Computed values

Calculations on Na4Mn2Sc3RhS10 (space group P3m1) with r2SCAN yield a gain of a spin spiral over the lowest collinear order of 5.6 meV per magnetic atom.

With r2SCAN+U, we obtain for Mn2SiO6 (space group #58) a gain of a spin spiral over the lowest collinear order of 1.6 meV per magnetic atom, a twist of the spin spiral of 314 ° per nm, a period of the spin spiral of 11 Å and an angle from collinear of the spiral's nearest spins that turn of 88 °.

With r2SCAN, we obtain for L10 MnPd a gain of a spin spiral over the lowest collinear order of 0.0 meV per magnetic atom, a share of a twist's cost that competing couplings take away of 5 %, an angle from collinear of the spiral's nearest spins that turn of 0.00 ° and a twist of the spin spiral of 0 ° per nm.

With r2SCAN+U+rVV10, we obtain for CuFeRh2O5 (space group Cmc21) a gain of a spin spiral over the lowest collinear order of 0.0 meV per magnetic atom, an angle from collinear of the spiral's nearest spins that turn of 0.00 ° and a twist of the spin spiral of 0 ° per nm.

With r2SCAN+rVV10, we obtain for Mn3In2Ga2Al2Te12 (space group #25) a gain of a spin spiral over the lowest collinear order of 1.7 meV per magnetic atom, a twist of the spin spiral of 269 ° per nm and a period of the spin spiral of 13 Å.

Calculations on Fe15Pd (space group #221) with r2SCAN yield a gain of a spin spiral over the lowest collinear order of 0.0 meV per magnetic atom, a share of a twist's cost that competing couplings take away of 35 %, an angle from collinear of the spiral's nearest spins that turn of 0.00 ° and a twist of the spin spiral of 0 ° per nm.

Calculations on Fe2Ti2O7 (space group C2/m) with r2SCAN+U yield a gain of a spin spiral over the lowest collinear order of 1.7 meV per magnetic atom, a twist of the spin spiral of 406 ° per nm, a period of the spin spiral of 9 Å and an angle from collinear of the spiral's nearest spins that turn of 59 °.

With r2SCAN, we obtain for NbMn4Si2 (space group #136) a gain of a spin spiral over the lowest collinear order of 0.0 meV per magnetic atom, a twist of the spin spiral of 0 ° per nm, an angle from collinear of the spiral's nearest spins that turn of 0.00 ° and a share of a twist's cost that competing couplings take away of 60 %.

With r2SCAN+U, we obtain for Cu4Cd4MnFe3Sn4O20 (space group #25) a gain of a spin spiral over the lowest collinear order of 4.3 meV per magnetic atom and an angle from collinear of the spiral's nearest spins that turn of 74 °.

Calculations on FeIr (space group #141) with r2SCAN yield a gain of a spin spiral over the lowest collinear order of 0.0 meV per magnetic atom, a twist of the spin spiral of 0 ° per nm, an angle from collinear of the spiral's nearest spins that turn of 0.00 ° and a share of a twist's cost that competing couplings take away of 5 %.

With r2SCAN, we obtain for orthorhombic gadolinium molybdate a gain of a spin spiral over the lowest collinear order of 0.0 meV per magnetic atom, an angle from collinear of the spiral's nearest spins that turn of 0.00 ° and a twist of the spin spiral of 0 ° per nm.

Calculations on Mg12Cd2Zn4Ni3O21 (space group P-3m1) with r2SCAN+U yield a gain of a spin spiral over the lowest collinear order of 0.0 meV per magnetic atom, an angle from collinear of the spiral's nearest spins that turn of 0.00 ° and a twist of the spin spiral of 0 ° per nm.

Calculations on Fe2GaAl (space group I4/mmm) with r2SCAN yield a gain of a spin spiral over the lowest collinear order of 0.0 meV per magnetic atom, a twist of the spin spiral of 0 ° per nm, an angle from collinear of the spiral's nearest spins that turn of 0.00 ° and a share of a twist's cost that competing couplings take away of 70 %.

With r2SCAN, we obtain for MnAlO3 (space group #62) a gain of a spin spiral over the lowest collinear order of 0.8 meV per magnetic atom, a twist of the spin spiral of 446 ° per nm, a period of the spin spiral of 8 Å and an angle from collinear of the spiral's nearest spins that turn of 70 °.

With r2SCAN+U, we obtain for ZnMnO2 (space group #156) a gain of a spin spiral over the lowest collinear order of 5.1 meV per magnetic atom and an angle from collinear of the spiral's nearest spins that turn of 69 °.

With r2SCAN+U, we obtain for TaWO5 (space group P21/c) a gain of a spin spiral over the lowest collinear order of 0.0 meV per magnetic atom, a twist of the spin spiral of 0 ° per nm, an angle from collinear of the spiral's nearest spins that turn of 0.00 ° and a share of a twist's cost that competing couplings take away of 5 %.

With r2SCAN+U, we obtain for Na4Fe3AlO8 (space group #1) a gain of a spin spiral over the lowest collinear order of 0.0 meV per magnetic atom, a share of a twist's cost that competing couplings take away of 0.00 %, an angle from collinear of the spiral's nearest spins that turn of 0.00 ° and a twist of the spin spiral of 0 ° per nm.

With r2SCAN, we obtain for MoFe2Ru3 (space group #166) a gain of a spin spiral over the lowest collinear order of 0.0 meV per magnetic atom, a twist of the spin spiral of 0 ° per nm and an angle from collinear of the spiral's nearest spins that turn of 0.00 °.

Calculations on WFeB (space group Pnma) with r2SCAN yield a gain of a spin spiral over the lowest collinear order of 0.0 meV per magnetic atom, a twist of the spin spiral of 0 ° per nm and an angle from collinear of the spiral's nearest spins that turn of 0.00 °.

Calculations on Re2FeB6 (space group #194) with r2SCAN yield a gain of a spin spiral over the lowest collinear order of 0.0 meV per magnetic atom, a twist of the spin spiral of 0 ° per nm and an angle from collinear of the spiral's nearest spins that turn of 0.00 °.

Calculations on Mg3V2O5 (space group #71) with r2SCAN+U yield a gain of a spin spiral over the lowest collinear order of 6.5 meV per magnetic atom, a period of the spin spiral of 8 Å, an angle from collinear of the spiral's nearest spins that turn of 71 ° and a twist of the spin spiral of 479 ° per nm.

With r2SCAN+U, we obtain for Zn7FeScO10 (space group #160) a gain of a spin spiral over the lowest collinear order of 14.9 meV per magnetic atom, a twist of the spin spiral of 368 ° per nm, a period of the spin spiral of 10 Å and an angle from collinear of the spiral's nearest spins that turn of 60 °.

Calculations on Ba8CeSnIr4O24 (space group #166) with r2SCAN yield a gain of a spin spiral over the lowest collinear order of 1.0 meV per magnetic atom, a twist of the spin spiral of 241 ° per nm, a period of the spin spiral of 15 Å and an angle from collinear of the spiral's nearest spins that turn of 70 °.

With r2SCAN+U, we obtain for Mg4NiMn3O8 (space group #21) a gain of a spin spiral over the lowest collinear order of 1.0 meV per magnetic atom, a twist of the spin spiral of 145 ° per nm, a period of the spin spiral of 25 Å and an angle from collinear of the spiral's nearest spins that turn of 80 °.